Calculated properties

Compound  Space group  System  Method  Remark  Result
($\bar{1}$11) face of monoclinic-phase HfO$_{2}$ hydroxylated to 2.3 terminal and 2.3 bridging OH nm⁻² with 2.3 coadsorbed H$_{2}$O nm⁻²  -  Mo atom (bonded to 2 O and 2 Cl, and to 2 O of the surface) of intact adsorbed MoO2Cl2, surface coverage 0.76 nm⁻²  r2SCAN ΔSCF on r2SCAN+rVV10 geometries  its lab check passed, but had no case like this; its calibration, in a metal, may not carry over; a bond of the surface opens; less sure, as electrons probably drifted into a level that the hole pulls down; functionals disagree widely; less sure for a transition metal in a compound  Mo 3d5/2 core ionization energy (relative to the vacuum level of the surface with no adsorbate, calibrated using one experimental peak) 237.54 eV
amorphous SiO2 with 2.1 OSiMe3 and 2.1 OH per nm²  -  O atom (in C2HF3O2; bonded to H and C; donating an H bond to O) of reacted CF3COOH (turned into C3H4F3O2 (with CH3 from the slab, on Si)), coverage 0.69 per nm²  PBEsol ΔSCF on r2SCAN+rVV10 geometries  not checked against measurements; one small patch, and a learned potential made the glass; the surface is metastable, as it has a lower form; other products may be lower  O 1s core-electron binding energy shift (ΔCEBE) relative to the O with bonded neighbours H and C in CF$_{3}$COOH vapour -3.45 eV
zinc-blende boron monophosphide  -  B-site In (In$_{\mathrm{B}}$), zero net charge  PBEsol (partly with r2SCAN force constants) + T-matrix  not checked against measurements; from a small supercell, whose images affect the defect strongly  lowest phonon resonance frequency (sharp or broad resonance) in the scattering phase shifts 3.3 THz
H/NbN(100) with 15.5 H atoms nm⁻² adsorbed on the originally clean surface  -  reaction H(g) → H(surface), surface unit cell of 0.78 nm²  RPBE//r2SCAN+rVV10  not checked against measurements; a rebuilt layer, which a real surface needn't reach  average reaction energy from zero to this coverage -2.31 eV
hafnium zirconate  #7  Hf-site Au (Au$_{\mathrm{Hf}}$), polar orthorhombic phase, Hf and Zr in alternate (001) planes, charge -2, spin 1/2, about C1 symmetry, nucleus: O with 1 Hf at 2.01 Å, 1 Zr at 2.10 Å and 1 Au at 2.16 Å, 2.16 Å from the atom with the most spin  DD-PBE0 on HSE06 geometries  -  ¹⁷O hyperfine coupling (A$_{xx}$ + A$_{yy}$ + A$_{zz}$)/3 -69.4 MHz; anisotropic part b of the ¹⁷O hyperfine interaction (A∥ = a$_{iso}$ + 2b) -18.7 MHz; C$_{Q}$(¹⁷O) -4.13 MHz; spin-up minus spin-down electron count in the atom's Voronoi cell 0.115 electrons
(100) surface of aluminum, initially bare, with 18.9 fluorine atoms added per square nanometer  -  recoil ejection of F from the surface, F coordinated to 1 Al of the surface, topmost atom 0.01 Å higher, F kicked straight out along the normal, lateral cell area 1.27 nm², 0 K  r2SCAN molecular dynamics  this method missed its lab check on differences between elements' cohesive energies; from the kinematics of one elastic head-on hit from behind, so not a sputtering threshold  minimum incident He ion energy to reach the recoil threshold 15.5 eV; minimum incident Ne ion energy to reach the recoil threshold 8.93 eV; minimum incident Ar ion energy to reach the recoil threshold 10.2 eV; minimum incident Kr ion energy to reach the recoil threshold 14.8 eV; minimum incident Xe ion energy to reach the recoil threshold 20.2 eV; lowest primary electron energy able to impart the threshold recoil 72.2 keV
an As dangling bond (backed by two Ga and one As) with added OH near the interface of Al2O3 on As-terminated GaAs(001)  -  1.2 Å into the GaAs from interface 2, the lower As-terminated (001) face of GaAs against Al2O3  HSE06  one site in one model; one charge is only metastable; a lower structure may be missing; the passivant also bonds to other atoms; the passivant doesn't stay bonded at the defect; the defect moves or rebonds away from this site; a nearby site is lower; a lower state of another sort isn't counted; its depth differs with its charge; this method missed its lab check  thermodynamic charge transition level ε(-1/-2) referenced to the GaAs valence band maximum -1.11 eV
the aqueous equilibrium [ReO3(OH)(H2O)] + C6H6O2 ⇌ [ReO3(C6H5O2)(H2O)] + H2O  -  ligand, in any protonation state: catecholate  r2SCAN-D4/SMD//B3LYP-D4 with no outer waters  not checked against measurements, and ωB97M-V/SMD's mean absolute error on binding constants is 9.3 log units  log_10 K (25 °C) -1.1
gas-phase proton-transfer reaction SiH$_{2}$Cl$_{2}$ + CH$_{3}$CH$_{2}$OH → SiHCl$_{2}$OCH$_{2}$CH$_{3}$ + H$_{2}$  -  -  transition-state theory with Eckart tunneling on CCSD(T)//ωB97X-D3(BJ)  the same calculation in ωB97M-V missed its lab check on rates  log10 rate constant (cm3 molecule-1 s-1, 100 °C, high-P limit) -30.5; log10 rate constant (cm3 molecule-1 s-1, 200 °C, high-P limit) -27.3; log10 rate constant (cm3 molecule-1 s-1, 300 °C, high-P limit) -25.2; log10 rate constant (cm3 molecule-1 s-1, 400 °C, high-P limit) -23.6
Rh(100): SiHOC(CH$_{3}$)(CHC(CH$_{3}$)(O))* -> SiOC(CH$_{3}$)(CHC(CH$_{3}$)(O))* + H*  -  -  RPBE//rev-vdW-DF2  the path may rise further; only an estimate, as no saddle converged  activation barrier relative to the adsorbed reactant 0.49 eV
amorphous In-Ga-Zn oxide (In:Ga:Zn = 2:1:2)  -  O atom (of a hydroxyl; neighbours Zn at 1.96 Å (which has 4 O), Zn at 1.96 Å (4 O), Zn at 2.19 Å (5 O); H at 0.978 Å; 0.98 Å from the defect) at interstitial H (charge +1; as a hydroxyl; nearest metals Zn at 2.4 Å, Zn at 2.5 Å, Zn at 2.5 Å, In at 2.6 Å and In at 3.0 Å), 1 eV broadening, energy scale calibrated to ZnO's measured peak  LAK with a full core hole on r2SCAN geometries  such values missed their lab check; a learned potential made the glass; includes a lasting rearrangement of the glass  O K-edge XANES onset energy at σ = 0.25 Mb 533.77 eV; center of gravity of the O K-edge absorption from 528 to 548 eV 539.52 eV; O K-edge XANES peak energy (peak 1 of 3) 536.4 eV; absorption peak position E$_{peak}$ at the O K edge (peak 2 of 3) 537.9 eV; O K-edge XAS peak energy E$_{peak}$ (3rd of 3) 545.4 eV
ZrSiO4  I41/amd  F on O's site, charge 0, spin 1/2, about Cs symmetry, nucleus: Zr with 7 O at 2.06 to 2.28 Å and 1 F at 2.28 Å, 3.91 Å from the atom with the most spin  DD-PBE0 on HSE06 geometries  hardly checked against measurements for such a metal; this charge is never the stable one; the orbital term is left out, and may be large; the isotropic part lacks core polarization  Zr-91 spin-dipolar hyperfine constant A$_{dip}$ (A∥ = A$_{iso}$ + 2A_dip) 1.16 MHz